Calculated properties

1. individual Cl atom on an uncovered GaN(10-10) substrate: r2SCAN+rVV10 distance to the nearest Ga atom (at its lowest site) 2.16 Å, height above the clean surface's outermost atom (at its lowest site) 2.18 Å, Bader charge (at its lowest site) -0.62 e, magnitude of its Hirshfeld spin moment (at its lowest site) 0.03 μB